First-principles data

At the optB86b-vdW on r2SCAN geometries level, Ta hopping between interstitial positions in hexagonal WC in P-6m2 (remark: not checked against measurements) shows an E_int − E_min, with E_int for the true interstitial and E_min for the lowest-energy form, on a host site of 0.89 eV.